{"compound": "gas-phase reaction Ta(OH)2I3 + H2O → Ta(OH)3I2 + HI", "method": "transition-state theory with Eckart tunneling on PBE0-D3(BJ)//ωB97X-D3(BJ)", "remark": "the same calculation in ωB97M-V missed its lab check on rates; overstated, as the saddle lies below the reactants", "log10 of the rate constant in cm³ molecule⁻¹ s⁻¹ (100 °C, high-pressure limit)": -13.0, "log10 of the rate constant in cm³ molecule⁻¹ s⁻¹ (200 °C, high-pressure limit)": -13.2, "log10 of the rate constant in cm³ molecule⁻¹ s⁻¹ (300 °C, high-pressure limit)": -13.4, "log10 of the rate constant in cm³ molecule⁻¹ s⁻¹ (400 °C, high-pressure limit)": -13.5}
{"compound": "reaction AlH3(N(CH3)3)* → AlH3* + N(CH3)3* on Al-terminated γ-TiAl(110) precovered with 3.7 CH3CH(CH3)O per nm²", "system": "A = 1.37 nm²", "method": "optB88-vdW//rev-vdW-DF2", "remark": "the same calculation in rev-vdW-DF2 missed its lab check on clean surfaces' barriers; the layer rearranges into a higher form than its reference, and a lower one may exist; the search may have missed a lower arrangement of the layer; the barrier may be far too high, as the top wasn't joined to the reactant; no saddle, as the path falls straight to the products", "energy of the proposed path's top relative to the gas-phase reactant [eV]": 0.13}